{"formula": "CaAs", "sg": "P-62m", "case": "+1% uniaxial strain along [0001]", "xc": "SCAN", "calculated band gap [eV]": 0.0}
{"formula": "ScGeIO6", "sg": "P312", "xc": "MS-B86bl", "remark": "doubtful: the cell's symmetry or starting geometry may have kept it from a lower structure", "calculated band gap [eV]": 1.4}
{"formula": "Mg5Co6Al", "sg": "Immm", "xc": "HSE", "remark": "doubtful: the cell isn't fully relaxed", "calculated band gap [eV]": 0.0}
{"formula": "trigonal In2TiF6", "sg": "P-3m1, no. 164", "case": "+0.8% uniaxial strain along [1-100]", "xc": "N12-SX", "calculated band gap [eV]": 3.9}
{"formula": "Ti3Pd2PtIn3", "sg": "P-62m", "case": "+1.2% uniaxial strain along [0001]", "xc": "HSE", "calculated band gap [eV]": 0.0}
{"formula": "orthorhombic Ga2S2ClI", "sg": "Pmm2, no. 25", "case": "on the lattice of Cr2S2ClI", "xc": "HSE", "calculated band gap [eV]": 1.6}
{"formula": "cubic Na3SbSe4", "sg": "I-43m", "xc": "HSE06@PBE", "calculated band gap [eV]": 1.8}
{"formula": "orthorhombic Ti4Ir2Si3Ge", "sg": "Immm, no. 71", "xc": "TASK", "calculated band gap [eV]": 0.0}
{"formula": "ε-bismuth oxide", "sg": "Pccn, no. 56", "case": "-2.4% biaxial strain in the (001) plane", "xc": "HSE", "calculated band gap [eV]": 3.1, "experimental value": "unstrained Bi2O3 (P21/c): band gap = 2.8 eV (approximate)"}
{"formula": "monoclinic Ba2SbAsO6", "sg": "Cm, no. 8", "xc": "HSE", "calculated band gap [eV]": 1.4}
{"formula": "tetragonal Cu2NiAl3", "sg": "P4/mmm, no. 123", "xc": "LDA", "calculated band gap [eV]": 0.0}
{"formula": "monoclinic VPdAu6", "sg": "C2/m, no. 12", "xc": "GGA-PBEsol", "calculated band gap [eV]": 0.0}